Calculated properties

- CdMgZn2Se4 (P-42m): PET-OMat-S (machine-learned potential) atomic volume 26 Å3/atom